First-principles data

Crystal & Space group & Theory & Result \\
\hline
C$_3$H$_{16}$As$_2$N$_2$O$_8$ & C2/c & r²SCAN+rVV10 shifted to the HSE06 gap & refractive index at 589 nm nearly normal to the ab plane 1.61; b-axis refractive index at 589 nm 1.62; refractive index n at 3° from [100] (λ = 589 nm) 1.64 \\
K4LaTb3Se8 & R-3m & r²SCAN+rVV10 shifted to the HSE06 gap & index of refraction at 589 nm for light polarized perpendicular to the c-axis 2.49; refractive index along the c axis at 589 nm 2.31 \\
C$_{12}$H$_7$FeNO$_3$S$_3$ & P2$_1$ & r²SCAN+rVV10 shifted to the HSE06 gap & refractive index n at 12° from [100] (λ = 589 nm) 0.20; b-axis refractive index at 589 nm 1.74; index of refraction at 589 nm for light polarized 18° from the c-axis 2.34 \\
BaMg2Bi2 & Fddd & r²SCAN+rVV10 shifted to the HSE06 gap & RI at 589 nm (along a) 4.26; b-axis refractive index at 589 nm 3.94; refractive index along the c axis at 589 nm 4.56 \\
InScPbCl$_6$ & P312 & r²SCAN shifted to the HSE06 gap + spin-orbit coupling & index of refraction at 589 nm for light polarized perpendicular to the c-axis 2.04; refractive index along the c axis at 589 nm 1.97 \\
C$_8$H$_7$NO$_3$S & P2$_1$/m & r²SCAN+rVV10 shifted to the HSE06 gap & b-axis refractive index at 589 nm 1.56; refractive index n at 25° from [100] (λ = 589 nm) 1.90; index of refraction at 589 nm for light polarized 12° from the c-axis 1.92 \\
K3Au3Bi2 & R-3m & r²SCAN+rVV10 shifted to the HSE06 gap & index of refraction at 589 nm for light polarized perpendicular to the c-axis 4.20; refractive index along the c axis at 589 nm 4.74 \\
MoNaKF$_6$ & P$\bar{3}$1c & r²SCAN+U shifted to the HSE06 gap & index of refraction at 589 nm for light polarized perpendicular to the c-axis 1.47; refractive index along the c axis at 589 nm 1.46 \\
BePH & C2/m & r²SCAN+rVV10 shifted to the HSE06 gap & refractive index along the c axis at 589 nm 2.45; RI at 589 nm (along a) 2.79; b-axis refractive index at 589 nm 2.82 \\
AlRaSi$_5$O$_2$N$_7$ & P1 & r²SCAN shifted to the HSE06 gap & index of refraction at 589 nm for light polarized 32° from the c-axis 1.92; index of refraction at 589 nm along a principal axis tilted 53° from b 1.94; refractive index n at 19° from [100] (λ = 589 nm) 1.95 \\
NiGdO$_2$ & C2/m & r²SCAN+U shifted to the HSE06 gap & refractive index at 589 nm nearly normal to the ab plane 2.14; refractive index n at 9° from [100] (λ = 589 nm) 2.31; b-axis refractive index at 589 nm 2.53 \\
PdK$_2$BrF$_3$ & Amm2 & r²SCAN shifted to the HSE06 gap & RI at 589 nm (along a) 1.63; b-axis refractive index at 589 nm 1.71; refractive index along the c axis at 589 nm 1.88 \\